At the DFT (r2SCAN) level, Li2O (Fm-3m) (+2% biaxial strain in the (111) plane) shows a calculated band gap of 5.6 eV. Measurements on unstrained Li2O (Fm-3m) find a band gap of 8.0 eV (single crystal).